Al2Mo5V (#115) by SOGGA11 -> formation enthalpy -0.28 eV/atom
Ti3VC3N (R3m) by PBEsol -> density of electronic states g(E) within roughly 0.2 eV on either side of the Fermi level 0.332 states/eV per atom, GH 209.6 GPa, E_VRH 506.9 GPa, C11 560.9 GPa, C12 140.3 GPa, C13 168.5 GPa
γ-TaNO by PBEsol -> static dielectric constant 36.1
stannite ZnCu2GeSe4 by HSE06 -> calculated E_gap 0.83 eV; vs experiment: ZnCu2GeSe4 (tetragonal): band gap 1.63 eV
TaNi (Cmcm) by HSE06 -> density of electronic states g(E) within roughly 0.2 eV on either side of the Fermi level 0.531 states/eV per atom, average electron speed at the Fermi level 3.320 10⁵ m/s
Ni2Sr2Si5Ge (#38) by r²SCAN -> density of electronic states g(E) within roughly 0.4 eV on either side of the Fermi level 0.297 states/eV per atom, highest Gamma-point phonon wavenumber of the calculated cell 346.0 cm-1, excess enthalpy over a mechanical mixture of I4mm SrNiSi3 and I4mm SrNiGe3 1.544 meV/atom
SnGe2SSeTe (#8) by HSE06 (remark: doubtful: it relaxed to a cell whose proportions differ from the given one's by over 8%) -> orientationally averaged effective hole mass (harmonic average) 0.282 m_e, excess enthalpy over a mechanical mixture of Cm Ge3SSeTe and Cm Sn3SSeTe -2.259 meV/atom
Cd7S4Te3 (#44) by HSE06 -> highest Gamma-point phonon wavenumber of the calculated cell 280.5 cm-1
Zn4SeS3F4 (#1) by r²SCAN -> calculated E_gap 2.23 eV
Al3Pt4La (#166) by PBEsol -> bulk modulus B 143 GPa
CdInAsS (R3m), on the lattice of CdInPS by PET-OMAD-S (machine-learned potential) (remark: without LO-TO splitting) -> highest-frequency Γ mode without LO–TO splitting 293 cm-1
MnCa2O3 (#164) by PET-OMat-S (machine-learned potential) -> bulk modulus B 113 GPa